Within r2SCAN, the Σ59 (553)[1-10] symmetric tilt grain boundary in fcc Cu (pulled along its normal at 0 K with the lateral lattice held, 50-site bicrystal 2.5 Å across at its narrowest with boundaries 12 Å apart, 450 eV cutoff, strain counted from the clean bicrystal's length, tension positive) (remark: a rearranged structure's, as it has already given way in part) is found to have a normal stress σ at a strain of 9% of 11.8 GPa, a normal stress σ at a strain of 9.75% of 12.5 GPa, a normal stress σ at a strain of 10.5% of 9.5 GPa and a normal stress σ at a strain of 12% of 10.9 GPa.

Within PBEsol, the Σ7 (21-30)[0001] symmetric tilt grain boundary in hcp Ru (pulled along its normal at 0 K with the lateral lattice held, 54-site bicrystal 4.3 Å across at its narrowest with boundaries 12 Å apart, 450 eV cutoff, strain counted from the clean bicrystal's length, tension positive) is found to have a normal stress σ at a strain of 0% of 0.8 GPa, a normal stress σ at a strain of 3% of 13.9 GPa, a normal stress σ at a strain of 6% of 23.3 GPa, a normal stress σ at a strain of 9% of 29.8 GPa, a normal stress σ at a strain of 12% of 32.8 GPa and a normal stress σ at a strain of 13.5% of 32.9 GPa.

the Σ3 (111)[1-10] symmetric tilt grain boundary in CsCl-type RuAl (pulled along its normal at 0 K with the lateral lattice held, 28-site bicrystal 4.2 Å across at its narrowest with boundaries 12 Å apart, 450 eV cutoff, strain counted from the clean bicrystal's length, tension positive) was studied in RPBE, where its normal stress σ at a strain of 15.75% equals 25.0 GPa and its normal stress σ at a strain of 16.5% equals 24.7 GPa.

Within r2SCAN, the Σ7 (321)[-111] symmetric tilt grain boundary in fcc Al (pulled along its normal at 0 K with the lateral lattice held, 52-site bicrystal 4.9 Å across at its narrowest with boundaries 14 Å apart, 450 eV cutoff, strain counted from the clean bicrystal's length, tension positive) (remark: not fully relaxed) is found to have a normal stress σ at a strain of 21% of 6.0 GPa and a normal stress σ at a strain of 24% of 6.3 GPa.